First-principles data

compound & symmetry & case & theory & mean atomic volume [A^3/atom] \\
\hline
C6 Mo1 Nb1 W4 & P-6m2, no. 187 & -3% biaxial strain in the (0001) plane & PET-MAD-S 1.6 (machine-learned potential) & 10.2 \\